DFT results

| compound | symmetry | theory | result | lab value |
|---|---|---|---|---|
| In3Ga3PAs5 | P3m1, #156 | PET-OMat-S (machine-learned potential) | arithmetic mean of the Voigt and Reuss shear moduli 30.40 GPa; Hill Young's modulus EH 76.60 GPa; elastic constant C11 94.98 GPa; elastic constant C12 36.70 GPa; elastic constant C13 24.83 GPa; elastic constant C33 116.1 GPa | - |
| FeCo2Ni3 | P4mm | EAM (force field) | arithmetic mean of the Voigt and Reuss shear moduli 67.18 GPa; Hill Young's modulus EH 177.7 GPa; elastic constant C11 288.8 GPa; elastic constant C12 66.87 GPa; elastic constant C13 146.4 GPa; elastic constant C33 203.6 GPa | - |
| zincblende aluminum arsenide | - | PET-OMat-S (machine-learned potential) | arithmetic mean of the Voigt and Reuss shear moduli 39.82 GPa; Hill Young's modulus EH 99.63 GPa; elastic constant C11 103.2 GPa; elastic constant C12 48.43 GPa; elastic constant C44 51.16 GPa; Poisson's ratio νH in the Hill approximation 0.251 | shear modulus = 42.4 GPa, Young's modulus = 116 GPa, C11 = 119.3 GPa (zinc blende, 300 K), C12 = 57.5 GPa (zincblende), C44 = 59.9 GPa (zinc blende, 77 K), Poisson's ratio = 0.3 (zincblende) |
| Cd3CoSe3S | Amm2 | PET-OMat-S (machine-learned potential) | arithmetic mean of the Voigt and Reuss shear moduli 17.34 GPa; Hill Young's modulus EH 46.41 GPa; max. Γ phonon freq. (computed cell) 240.1 cm^-1; energy relative to the composition-weighted average of Cd3CoS4 and Cd3CoSe4 in their Amm2 forms 18.40 meV atom⁻¹; Poisson's ratio νH in the Hill approximation 0.338; polycrystalline longitudinal sound velocity 3.697 km/s | - |
| Sc3In2N5 | C2/m | SevenNet-l3i5 (machine-learned potential) | arithmetic mean of the Voigt and Reuss shear moduli 93.39 GPa; Hill Young's modulus EH 239.1 GPa; Poisson's ratio νH in the Hill approximation 0.280; polycrystalline longitudinal sound velocity 7.189 km/s; transverse acoustic velocity vT in polycrystalline form 3.975 km/s; Debye temperature (elastic) 572.6 K | - |
| ordered PtGe0.5Si0.5 | P4mm, #99 | MACE-MPA-0 (machine-learned potential) | arithmetic mean of the Voigt and Reuss shear moduli 58.76 GPa; Hill Young's modulus EH 158.8 GPa; elastic constant C11 231.9 GPa; elastic constant C12 147.5 GPa; elastic constant C13 125.4 GPa; elastic constant C33 368.2 GPa | - |
| Y4In4AlGaN10 | P2/m, #10 | SevenNet-0+D3(BJ) (machine-learned potential) | arithmetic mean of the Voigt and Reuss shear moduli 62.60 GPa; Hill Young's modulus EH 166.5 GPa; max. Γ phonon freq. (computed cell) 567.5 cm^-1; energy relative to the composition-weighted average of Y2In2AlN5 and Y2In2GaN5 in their R-3m forms -2.360 meV atom⁻¹; Poisson's ratio νH in the Hill approximation 0.330; polycrystalline longitudinal sound velocity 5.964 km/s | - |
| In3GaSe4 | Pm | MACE-MPA-0+D3(BJ) (machine-learned potential) | arithmetic mean of the Voigt and Reuss shear moduli 15.86 GPa; Hill Young's modulus EH 40.14 GPa; Poisson's ratio νH in the Hill approximation 0.266 | - |
| ordered Ge0.5Si0.5O2 | Pmmm, #47 | SevenNet-0 (machine-learned potential) | arithmetic mean of the Voigt and Reuss shear moduli 151.2 GPa; Hill Young's modulus EH 378.1 GPa | - |
| Ta2NbC3 | Immm, #71 | PET-OMat-S (machine-learned potential) | arithmetic mean of the Voigt and Reuss shear moduli 173.8 GPa; Hill Young's modulus EH 438.6 GPa; Poisson's ratio νH in the Hill approximation 0.262; polycrystalline longitudinal sound velocity 6.692 km/s; transverse acoustic velocity vT in polycrystalline form 3.802 km/s; Debye temperature (elastic) 560.9 K | - |
| Ti2HfCN2 | Immm, #71 | MACE-MPA-0 (machine-learned potential) | arithmetic mean of the Voigt and Reuss shear moduli 179.8 GPa; Hill Young's modulus EH 441.8 GPa | - |
| CaMgScGe2 | Cmmm, #65 | PET-OMat-S (machine-learned potential) | arithmetic mean of the Voigt and Reuss shear moduli 45.29 GPa; Hill Young's modulus EH 108.6 GPa; max. Γ phonon freq. (computed cell) 267.3 cm^-1 | - |
| ordered Sc0.6Al0.4N | Immm, #71 | PET-OMat-S (machine-learned potential) | arithmetic mean of the Voigt and Reuss shear moduli 145.9 GPa; Hill Young's modulus EH 355.3 GPa; Poisson's ratio νH in the Hill approximation 0.218; polycrystalline longitudinal sound velocity 9.867 km/s; transverse acoustic velocity vT in polycrystalline form 5.926 km/s; Debye temperature (elastic) 895.5 K | - |
| CoAgAl2 | P4/mmm, #123 | PET-OMat-S (machine-learned potential) | arithmetic mean of the Voigt and Reuss shear moduli 50.62 GPa; Hill Young's modulus EH 132.5 GPa; elastic constant C11 188.6 GPa; elastic constant C12 92.40 GPa; elastic constant C13 94.22 GPa; elastic constant C33 123.9 GPa | - |
| GaAlBiAs | I212121, #24 | PET-OMat-S (machine-learned potential) | arithmetic mean of the Voigt and Reuss shear moduli 28.61 GPa; Hill Young's modulus EH 71.17 GPa; max. Γ phonon freq. (computed cell) 327.3 cm^-1; energy relative to the composition-weighted average of GaAlBi2 and GaAlAs2 in their P-4m2 forms 27.21 meV atom⁻¹ | - |
| Co2Cu | I4/mmm | PET-OMat-S (machine-learned potential) | arithmetic mean of the Voigt and Reuss shear moduli 74.52 GPa; Hill Young's modulus EH 195.4 GPa; elastic constant C11 289.5 GPa; elastic constant C12 80.44 GPa; elastic constant C13 151.2 GPa; elastic constant C33 206.0 GPa | - |